DFT results

Task: estimate the DFT-r2SCAN result for La2Pd2Au (space group P4/mbm, #127).
Answer: mean net atomic charge of La from Bader analysis 1.50 e, mean net atomic charge of Pd from Bader analysis -1.01 e and mean net atomic charge of Au from Bader analysis -0.99 e

Q: What does DFT-r2SCAN give for YAuAl2 (space group Cmcm, #63)?
A: The mean net atomic charge of Y from Bader analysis is 1.60 e, the mean net atomic charge of Au from Bader analysis is -3.10 e and the mean net atomic charge of Al from Bader analysis is 0.75 e.

Q: What does r2SCAN+U give for Sr2ZrVO6 (space group P-1, #2)?
A: The mean net atomic charge of Sr from Bader analysis is 1.62 e, the mean net atomic charge of Zr from Bader analysis is 2.61 e, the mean net atomic charge of V from Bader analysis is 2.25 e and the mean net atomic charge of O from Bader analysis is -1.35 e.

Q: What does DFT-r2SCAN give for YNbPd2Sn2 (space group Pmn21, #31)?
A: The mean net atomic charge of Y from Bader analysis is 1.70 e, the mean net atomic charge of Nb from Bader analysis is 1.29 e, the mean net atomic charge of Pd from Bader analysis is -1.31 e and the mean net atomic charge of Sn from Bader analysis is -0.18 e.

Q: What does DFT-r2SCAN give for Ta3Fe (space group P4/mmm)?
A: The mean net atomic charge of Ta from Bader analysis is 0.26 e and the mean net atomic charge of Fe from Bader analysis is -0.77 e.

Q: What does DFT-r2SCAN give for Y7AlS5 (space group Cmcm, #63)?
A: The mean net atomic charge of Y from Bader analysis is 1.57 e, the mean net atomic charge of Al from Bader analysis is -2.25 e and the mean net atomic charge of S from Bader analysis is -1.71 e.

Q: What does DFT-r2SCAN give for Ca3YGa4 (space group P4/mmm, #123)?
A: The mean net atomic charge of Ca from Bader analysis is 1.30 e, the mean net atomic charge of Y from Bader analysis is 1.46 e and the mean net atomic charge of Ga from Bader analysis is -1.34 e.

Q: What does r2SCAN+U give for TiVO4 (space group P2/c, #13)?
A: The mean net atomic charge of Ti from Bader analysis is 2.40 e, the mean net atomic charge of V from Bader analysis is 2.25 e and the mean net atomic charge of O from Bader analysis is -1.16 e.

Task: estimate the DFT-r2SCAN result for HfRhAu2 (space group P4/nmm, #129).
Answer: mean net atomic charge of Hf from Bader analysis 1.84 e, mean net atomic charge of Rh from Bader analysis -0.69 e and mean net atomic charge of Au from Bader analysis -0.58 e

Task: estimate the DFT-r2SCAN result for Sc6IrSb2 (space group P-62m, #189).
Answer: mean net atomic charge of Sc from Bader analysis 1.37 e, mean net atomic charge of Ir from Bader analysis -3.78 e and mean net atomic charge of Sb from Bader analysis -2.22 e

Q: What does r2SCAN+U give for Cu2Te2O5Cl2 (space group P-4, #81)?
A: The mean net atomic charge of Cu from Bader analysis is 1.19 e, the mean net atomic charge of Te from Bader analysis is 2.42 e, the mean net atomic charge of Cl from Bader analysis is -0.62 e and the mean net atomic charge of O from Bader analysis is -1.20 e.

Q: What does r2SCAN+rVV10 give for LaBi (lanthanum bismuthide) (space group Fm-3m, #225)?
A: The mean net atomic charge of La from Bader analysis is 1.56 e and the mean net atomic charge of Bi from Bader analysis is -1.56 e.

Q: What does DFT-r2SCAN give for Hf3Zr2Ga3 (space group P63/mcm, #193)?
A: The mean net atomic charge of Hf from Bader analysis is 1.07 e, the mean net atomic charge of Zr from Bader analysis is 1.12 e and the mean net atomic charge of Ga from Bader analysis is -1.82 e.

Task: estimate the DFT-r2SCAN result for IrBe5 (space group F-43m, #216).
Answer: mean net atomic charge of Ir from Bader analysis -4.93 e and mean net atomic charge of Be from Bader analysis 1.53 e

Q: What does DFT-r2SCAN give for Sc2RuC2 (space group P4/mbm, #127)?
A: The mean net atomic charge of Sc from Bader analysis is 1.57 e, the mean net atomic charge of Ru from Bader analysis is -0.48 e and the mean net atomic charge of C from Bader analysis is -1.33 e.

Q: What does DFT-r2SCAN give for La3RuSn2 (space group Pnma, #62)?
A: The mean net atomic charge of La from Bader analysis is 1.31 e, the mean net atomic charge of Ru from Bader analysis is -1.26 e and the mean net atomic charge of Sn from Bader analysis is -1.33 e.

Q: What does DFT-r2SCAN give for TiPd4Pt (space group C2/m)?
A: The mean net atomic charge of Ti from Bader analysis is 1.61 e, the mean net atomic charge of Pd from Bader analysis is -0.27 e and the mean net atomic charge of Pt from Bader analysis is -0.51 e.

Task: estimate the DFT-r2SCAN result for Y4Ge7 (space group C2221, #20).
Answer: mean net atomic charge of Y from Bader analysis 1.63 e and mean net atomic charge of Ge from Bader analysis -0.93 e

Q: What does r2SCAN+U give for Gd5V2O12 (space group C2, #5)?
A: The mean net atomic charge of Gd from Bader analysis is 2.17 e, the mean net atomic charge of V from Bader analysis is 2.27 e and the mean net atomic charge of O from Bader analysis is -1.28 e.

Q: What does DFT-r2SCAN give for kurgantaite (SrCaB5O9Cl·H2O)?
A: The mean net atomic charge of Sr from Bader analysis is 1.71 e, the mean net atomic charge of Ca from Bader analysis is 1.67 e, the mean net atomic charge of H from Bader analysis is 0.62 e, the mean net atomic charge of B from Bader analysis is 2.43 e, the mean net atomic charge of O from Bader analysis is -1.60 e and the mean net atomic charge of Cl from Bader analysis is -0.80 e.

Task: estimate the DFT-r2SCAN result for Y2Ni3CuP4 (space group P-4m2).
Answer: mean net atomic charge of Y from Bader analysis 1.78 e, mean net atomic charge of Ni from Bader analysis -0.14 e, mean net atomic charge of Cu from Bader analysis 0.10 e and mean net atomic charge of P from Bader analysis -0.81 e

Q: What does r2SCAN+rVV10 give for Ba2LaIn2Bi4 (space group C2/m, #12)?
A: The mean net atomic charge of Ba from Bader analysis is 1.29 e, the mean net atomic charge of La from Bader analysis is 1.51 e, the mean net atomic charge of In from Bader analysis is 0.16 e and the mean net atomic charge of Bi from Bader analysis is -1.10 e.

Task: estimate the DFT-r2SCAN result for Ca3La2Pd2 (space group C2/m, #12).
Answer: mean net atomic charge of Ca from Bader analysis 1.16 e, mean net atomic charge of La from Bader analysis 0.46 e and mean net atomic charge of Pd from Bader analysis -2.21 e

Q: What does DFT-r2SCAN give for AcCuAsH (space group P3m1)?
A: The mean net atomic charge of Ac from Bader analysis is 1.85 e, the mean net atomic charge of Cu from Bader analysis is 0.02 e, the mean net atomic charge of As from Bader analysis is -1.28 e and the mean net atomic charge of H from Bader analysis is -0.59 e.

Q: What does DFT-r2SCAN give for CsHg3F9 (space group P6/mmm, #191)?
A: The mean net atomic charge of Cs from Bader analysis is 0.96 e, the mean net atomic charge of Hg from Bader analysis is 1.56 e and the mean net atomic charge of F from Bader analysis is -0.63 e.

Q: What does DFT-r2SCAN give for SrCu2S2 (space group I41/amd, #141)?
A: The mean net atomic charge of Sr from Bader analysis is 1.55 e, the mean net atomic charge of Cu from Bader analysis is 0.37 e and the mean net atomic charge of S from Bader analysis is -1.14 e.

Q: What does DFT-r2SCAN give for SrRh2SnBi (space group P4/nmm, #129)?
A: The mean net atomic charge of Sr from Bader analysis is 1.41 e, the mean net atomic charge of Rh from Bader analysis is -0.83 e, the mean net atomic charge of Sn from Bader analysis is 0.28 e and the mean net atomic charge of Bi from Bader analysis is -0.03 e.

Task: estimate the r2SCAN+rVV10 result for Ba2CaLaS4 (space group P2/m, #10).
Answer: mean net atomic charge of Ba from Bader analysis 1.34 e, mean net atomic charge of Ca from Bader analysis 1.51 e, mean net atomic charge of La from Bader analysis 1.79 e and mean net atomic charge of S from Bader analysis -1.50 e

Task: estimate the r2SCAN+rVV10 result for C9H9Cl2NO (space group P-1).
Answer: mean net atomic charge of C from Bader analysis 0.20 e, mean net atomic charge of H from Bader analysis 0.07 e, mean net atomic charge of O from Bader analysis -1.24 e, mean net atomic charge of N from Bader analysis -1.04 e and mean net atomic charge of Cl from Bader analysis -0.09 e

Q: What does r2SCAN+rVV10 give for FeNb2S4 (space group P-3m1)?
A: The mean net atomic charge of Fe from Bader analysis is 1.00 e, the mean net atomic charge of Nb from Bader analysis is 1.53 e and the mean net atomic charge of S from Bader analysis is -1.01 e.

Q: What does DFT-r2SCAN give for AgRhS2 (space group R-3m, #166)?
A: The mean net atomic charge of Ag from Bader analysis is 0.31 e, the mean net atomic charge of Rh from Bader analysis is 0.64 e and the mean net atomic charge of S from Bader analysis is -0.48 e.

Q: What does DFT-r2SCAN give for Na2TiSe3 (space group C2/m)?
A: The mean net atomic charge of Na from Bader analysis is 0.85 e, the mean net atomic charge of Ti from Bader analysis is 1.79 e and the mean net atomic charge of Se from Bader analysis is -1.16 e.